Calculated properties

Within r2SCAN, Al-site Si at the symmetric tilt grain boundary with (112) boundary plane and [11̄0] tilt axis in θ-CuAl₂ (substituting for Al 1.9 Å from the boundary plane, one solute atom per 0.83 nm²) (remark: not checked against measurements) is found to have a segregation energy from a substitutional site in bulk CuAl2 (negative if bound) of 0.03 eV.